| formula | symmetry | system | functional | result |
|---|---|---|---|---|
| D019 GaTi3 | - | under biaxial strain of -0.75% in the (0001) plane | PET-OMat-S (machine-learned potential) | lowest zone-center optical phonon frequency (negative if imaginary) 144.4 cm⁻¹ |
| Pb2Ru | P42/mnm | - | DFT (PBEsol) | mean atomic volume 25.5 Å3/atom |